Simulation summary

* Ca2AuAg [Fm-3m], neutral V_Au, 32-atom supercell: DFT (r2SCAN) D(E) averaged from about 0.4 eV below to about 0.4 eV above EF 0.626 states/eV per atom